DFT results

According to HSEsol, an yttrium-for-indium substitution in bixbyite In₂O₃ (lowest-energy configuration for each charge state) (remark: not checked against measurements) has an ε(1+/0) − Ev of 0.09 eV, a linear pressure coefficient of ε(+1/0) − E_VBM of -9 meV/GPa and a pressure coefficient of the (+1/0) transition level relative to the conduction band, as depth below the CBM of 43 meV/GPa.
At the harmonic transition-state theory on r2SCAN+rVV10//rev-vdW-DF2 level, Ru(cyclo-CH₂CHCHCHCHCH)(CO)₃* → Ru(CO)₃* + cyclo-CH₂CHCHCHCHCH* on Ru(101̄1) (remark: the same calculation in rev-vdW-DF2 missed its lab check on barriers; a ligand is bound by another atom than usual; the barrier may be too low, as DFT didn't follow the whole path) shows a base-10 logarithm of the per-site reverse rate constant in s⁻¹ at 300 °C and unit coverages of 5.7.
At the harmonic transition-state theory on RPBE//rev-vdW-DF2 level, BHCl₂(a) → BCl₂(a) + H(a) on the W(110) facet shows a log₁₀ of the forward rate constant kf (s⁻¹) at 200 °C of 9.0, a log₁₀ of the forward rate constant kf (s⁻¹) at 300 °C of 9.9, a log₁₀ of the forward rate constant kf (s⁻¹) at 400 °C of 10.5, a base-10 logarithm of the per-site reverse rate constant in s⁻¹ at 300 °C and unit coverages of 10.0 and a log10 γ at 300 °C, γ = reaction probability per gas-surface collision of 0.0.
According to PBEsol on r2SCAN+rVV10 geometries, a short-circuited SrRuO₃/PbTiO₃/SrRuO₃ (001) capacitor with a tetragonal P4mm film and SrO-terminated electrodes (17 cation planes thick, ending in TiO2, cubic perovskite SrRuO3 strained to fit the film, abrupt single-domain model, with Zr in place of all the outermost cations at its top interface, polarized toward the top interface) (remark: not checked against measurements; sensitive to spin; a band edge is near the Fermi level in r2SCAN+rVV10, so carriers may spill into the film) has an out-of-plane electric field Ez inside the film (negative if antiparallel to P) of -4.2 MV/cm.
At the DD-PBE0 on HSE06 geometries level, silver at an interstitial site in alpha-quartz SiO₂ [P3₂21] (charge +2, spin 1/2, about C2 symmetry, nucleus: O with 2 Si at 1.57 to 1.63 Å, 4.16 Å from the atom with the most spin, mean of 2 alike) shows a ¹⁷O A_iso of -0.59 MHz, an anisotropic part b of the ¹⁷O hyperfine interaction (A∥ = a_iso + 2b) of -1.00 MHz, an eQV_zz/h at the ¹⁷O nucleus of -5.44 MHz and a Voronoi spin population of the atom of 0.005 electrons.
According to ωB97M-V//ωB97X-D3(BJ), the Sc–I bond in gas-phase ScI (remark: not checked against measurements; includes a large, rough spin-orbit shift; a ground state's spin is unsure) has a dissociation energy at 0 K of 2.88 eV.
At the LAK + Boltzmann transport with a constant mean free path level, Cu3Au-type PdCu₃ (geometry optimized at the r²SCAN level) (remark: the same calculation in r2SCAN missed its lab check) shows a nH(295 K) from the magnitude of the mean Hall coefficient of 11.3 ×10²² cm⁻³ and a μ_Hall/ℓ (T = 295 K, MFP ℓ in nm) of 0.685 cm² V⁻¹ s⁻¹.
At the ωB97M-V//ωB97X-D3(BJ) level, gaseous AlCl3 (name: aluminium trichloride) (remark: not checked against measurements) shows a VEA of 0.04 eV, an adiabatic electron affinity of 1.24 eV and an E(neutral) − E(anion) at the anion's equilibrium geometry of 2.46 eV.
At the DFT-PBEsol level, vacancy-mediated copper diffusion on the aluminum sublattice in Al [Fm3̄m] (path: the lowest for long-range travel) (remark: a rival form or path lies close; this method missed its lab check) shows a lowest principal component of the activation elastic dipole tensor, transition state minus the orientation average of the ground state (positive if the crystal expands) of 0.0 eV, a ΔP2 (ΔP1 ≤ ΔP2 ≤ ΔP3), principal values of the saddle-point elastic dipole minus the orientation-averaged ground-state dipole, positive = expansive of 2.6 eV and a largest eigenvalue of ΔPij = Pij(saddle) − ⟨Pij(ground state)⟩ averaged over orientations (positive for lattice expansion) of 4.0 eV.
According to PBE0-D3(BJ)//ωB97X-D3(BJ), the gas-phase EI fragmentation BCl(NH₃) + e⁻ → [B(NH₃)]⁺ + Cl + 2e⁻ (remark: not checked against measurements) has a reaction threshold energy from thermochemistry at 0 K of 10.97 eV.
At the DFT (r2SCAN) level, the magnesium-magnesium pair (Mg_{Zn}–Mg_{Zn}) in zincite (ZnO) (charge 0, atom: Mg with 4 O at 1.96 Å, part of the defect) shows a net Bader charge on Mg in the ground state of 1.66 e.
According to PBE0-D3(BJ) on r2SCAN+rVV10 geometries, the reaction Si-O + HF → Si-F + H-O of one molecule with one Si-O bond in a-SiO₂ with OH:Si = 1:6 (Si₃₆O₇₅H₆ cell) (for one 1.64 Å Si–O bond chosen for its low-energy transition state, attacked Si coordinated by 4 O, leaving O by 2 Si, Si–O–Si angle 120°) (remark: barely checked against measurements; the glass is a bond-switching model; probably about 0.2 eV too low, to judge by coupled cluster on molecules; counted from a lower form of the glass) has an energy of the transition state with respect to the separated reactants (free molecule and glass) of 0.63 eV.
At the r2SCAN+rVV10 level, a freestanding Hf₀.₅Zr₀.₅O₂ membrane with (001) faces and 3 cation layers, derived from the polar oIII polymorph (Pca2_1) (polar axis: c, ordering: alternate Hf and Zr planes, adsorbates: none) (remark: not checked against measurements; it may have no barrier to the lower form; only metastable) shows an avg. bond length (cation layer no. 1 from the +P surface) of 2.027 Å, an avg. bond length (cation layer no. 2 from the +P surface) of 2.106 Å and an avg. bond length (cation layer no. 3 from the +P surface) of 2.072 Å.
At the r2SCAN-D4//ωB97X-D3(BJ) level, Co(CH₂CHCH₂)(CO)₃ + HCOOH → Co(HCOO)(CO)₃ + CH₃CHCH₂ (gas-phase protonolysis) (remark: the same calculation in ωB97M-V missed its lab check on transition metals' reaction enthalpies) shows an enthalpy of reaction at 298 K of 39.0 kJ/mol.
According to ωB97X-D3(BJ), gaseous Co(O2CH)2⁺ (triplet, cation of: bis(formato)cobalt) has a zero-point energy of 1.347 eV.
At the scalar-relativistic ωB97M-V level, a neutral Si atom interacting with a neutral Sr atom in vacuum (lowest potential curve found, separated-atom asymptote set to zero) (remark: not checked against measurements) shows an interaction energy at a separation of 0.5 Å of 1091.9 eV, an interaction energy at a separation of 0.6 Å of 614.3 eV, an interaction energy at a separation of 0.7 Å of 374.0 eV, an interaction energy at a separation of 0.8 Å of 244.8 eV, an interaction energy at a separation of 0.9 Å of 167.3 eV and an interaction energy at a separation of 1 Å of 115.4 eV.